Simulation summary

distrontium divanadate (P-1, No. 2) | r2SCAN | C11 165 GPa | C12 42.3 GPa | C13 50.5 GPa | C22 141 GPa | C23 42.5 GPa | C33 127 GPa
DyCo2Ge2 (I4/mmm, No. 139) | r2SCAN | cell volume per atom 15.7 Å^3/atom
CsCo2PdBr8 (R-3, No. 148) | r²SCAN+U+rVV10 | absolute difference between majority- and minority-spin VBM energies 0.41 eV | spin splitting between the conduction band edges 0.25 eV
Cu3Cr4S8 (R3m) | r²SCAN + SOC | MAE/V -0.16 MJ/m³ | MAE -0.066 meV per magnetic atom | spin magnetization μ₀M 0.50 T